DFT results

| Crystal | System | Method | Length of the new Zn-Br bond in the product [Å] |
|---|---|---|---|
| hydroxylated wurtzite ZnO(10-10), with 3.0 terminal OH, 3.0 bridging OH and 3.0 H2O per nm² | etch step *Zn + *OH + HBr(g) → *Zn-Br + H2O(g) (HBr turning OH into H2O), 1.34 nm² surface cell | r2SCAN+rVV10 | 2.38 |